Simulation summary

α-cristobalite SiO2(101) with 4.9 F per nm², N atom (in C6H18N3Zr; bonded to 2 C and Zr; one of 2 alike) of reacted Zr(NMe2)4 (split into C6H18FN3Zr (with F from the slab, on O and Si) and C2H6N (on Si)), coverage 0.61 per nm²
functional: r2SCAN+rVV10
remark: other products may be lower
shortest N-C bond distance: 1.44 angstrom
maximum bond distance r_max(N–C): 1.45 angstrom
bond length d(N-Zr): 2.01 angstrom
height above the topmost non-hydrogen atom of the adsorbate-free surface: 2.1 angstrom

clean Ge(100)-p(2×2) surface with asymmetric dimers, N atom (bonded to 2 C and Ti, and to Ge of the surface; one of 2 alike) of intact adsorbed Ti(NMe2)4, coverage 0.78 per nm²
functional: r2SCAN+rVV10
shortest N-C bond distance: 1.47 angstrom
maximum bond distance r_max(N–C): 1.48 angstrom
bond length d(N-Ti): 2.25 angstrom
d(N–Ge_surf): 2.01 angstrom
height above the topmost non-hydrogen atom of the adsorbate-free surface: 1.4 angstrom

hydroxylated m-ZrO2(-111) with 2.3 terminal OH, 2.3 bridging OH and 2.3 H2O per nm², N atom (in C9H24HfN3; bonded to 2 C and Hf, and to Zr of the surface) of the adsorbed product of the step O-H* + Hf(NEtMe)4 → O-Hf(NEtMe)3* + HNEtMe, coverage 0.75 per nm²
functional: r2SCAN+rVV10
remark: the product may have lower forms
shortest N-C bond distance: 1.47 angstrom
maximum bond distance r_max(N–C): 1.49 angstrom
bond length d(N-Hf): 2.27 angstrom
d(N–Zr_surf): 2.45 angstrom
height above the topmost non-hydrogen atom of the adsorbate-free surface: 0.5 angstrom

bare bixbyite In2O3(111), N atom (bonded to 2 C and Hf, and to In of the surface; one of 2 alike) of intact adsorbed Hf(NEtMe)4, coverage 0.56 per nm²
functional: r2SCAN+rVV10
shortest N-C bond distance: 1.47 angstrom
maximum bond distance r_max(N–C): 1.49 angstrom
bond length d(N-Hf): 2.20 angstrom
d(N–In_surf): 2.31 angstrom
height above the topmost non-hydrogen atom of the adsorbate-free surface: 1.3 angstrom